r2SCAN+rVV10 run on monoclinic BaNdInO₄ (P2₁/c) (remark: 4f moments left out) finished: net magnetic moment = 0.00 μB/atom
DFT (r2SCAN) run on Tl2ThTe3 (C2/m), temperature: 300, doping: 20 finished: complexity factor with 10²⁰ electrons per cm³ at 300 K = 2.9, ratio of the best axis's peak power factor with electrons at 300 K to the worst axis's at that doping = 1.7, complexity factor with 10²⁰ holes per cm³ at 300 K = 0.7, ratio of the best axis's peak power factor with holes at 300 K to the worst axis's at that doping = 19.1
DFT (r2SCAN) run on orthorhombic Na₂BO₂(OH) (Pnma) finished: formation energy = -2.03 eV/atom
DFT (r2SCAN) run on hexagonal HfNiGa (P-62m) finished: net magnetic moment = 0.00 μB/atom
DFT (r2SCAN) run on Sr4Zn3Ga (Pmm2) finished: formation energy = -0.26 eV/atom
hybrid DFT (HSE06) run on cubic Gd₃InO₆ (Ia-3) finished: calculated band gap = 3.66 eV
DFT (r2SCAN) run on tetragonal ordered Sr₀.₅Ca₀.₅O (P4/mmm) finished: bulk modulus = 103 GPa
DFT (r2SCAN) run on MgAu2SnS4 (P-4) finished: density = 4.79 g/cm³, cohesive energy = 3.51 eV/atom
hybrid DFT (HSE06) run on tetragonal PtVO₄ (I4₁md) finished: calculated least direct gap = 2.36 eV
DFT (r2SCAN) run on trigonal LaAlSi₂ (P-3m1), (0001) slab finished: work function = 4.31 eV
DFT-PBEsol run on rhombohedral Lu₃AlO₆ (R-3), (21-31) slab finished: surface energy = 1.40 J/m2
r2SCAN+U run on triclinic Bi₂FeGaO₆ (P1) finished: shear modulus = 46 GPa, Young's modulus = 116 GPa